Simulation summary

CaCdSi2O4(OH)4 (space group P1); r2SCAN; D_calc: 3.66 g/cc; decomposition energy (negative if stable): 27 meV per atom; cohesive energy per atom: 4.91 eV atom⁻¹
VMoO5 (space group P4/n), bands: r2scan; constrained RPA (on r2SCAN's bands without spin); cRPA Hubbard U for the frontier d bands: 2.1 eV; cRPA U/W ratio of the frontier d bands: 1.98; ratio (cost of electron transfer between two ions)/(orbital broadening by hopping): 2.14
Mo2Al3Li5O10 (space group Pc); r2SCAN+U; computed smallest valence-to-conduction band separation at the same k-point: 3.32 eV
calcium scandium silicate (Ca3Sc2Si3O12) (space group Ia-3d); DD-r2SCANH; E_g^dir − E_g (DD-r2SCANH): 0.00 eV
CuLaSi (space group P6_3/mmc); r2SCAN; net spin moment: 0.00 μB/atom
Na3InV2O8 (space group C2/m); HSE06; computed smallest valence-to-conduction band separation at the same k-point: 5.08 eV
CsVC2O6 (space group R-3); r2SCAN; volume per atom: 14.1 Å³ per atom
V2CrNaO6 (space group C2/c); PBE; maximum on-site magnetic moment: 2.20 μB; magnetisation μ_0M: 0.10 T; absolute spin polarisation at the Fermi level: 100 %